Calculated properties

We ran hybrid DFT (HSE06) on tetragonal CdCa5 (P4/mmm) and found that its calculated electronic band gap is 0.00 eV.

We ran QSGW on hexagonal yttrium fluoroselenide (P63/mmc) and found that its calculated electronic band gap is 3.51 eV.

When monoclinic HfTlS2Cl (P21/m) (uniaxial strain ∥ [010]: -1.5%) is calculated with evGW@r2SCAN, the calculated electronic band gap is 2.96 eV.

When orthorhombic InCu2Zr (Pmmm) is calculated with DFT-PBEsol, the calculated electronic band gap is 0.00 eV.